Computed values

| Compound | Space group | Theory | Calculated direct gap E_g,dir [eV] |
|---|---|---|---|
| La2AlSbTe6 | Cm, #8 | optB86b-vdW | 0.888 |